Computed values

Mg2SbP3 in Cmc21
functional: hybrid DFT (HSE06)
m$_{e}$*: 0.40 m_e

Rb$_{3}$NbO$_{4}$ in I$\bar{4}$2m, +4.5% biaxial strain in the (100) plane, other dimensions held
functional: hybrid DFT (HSE06)
m$_{e}$*: 0.61 m_e

C$_{8}$H$_{8}$Br$_{4}$ in P2$_{1}$/c
functional: HSEsol+SOC
remark: doubtful
m$_{e}$*: 2.07 m_e

C$_{6}$N$_{4}$ in P2$_{1}$/c, +0.8% biaxial strain in the (010) plane
functional: MVS
m$_{e}$*: 1.44 m_e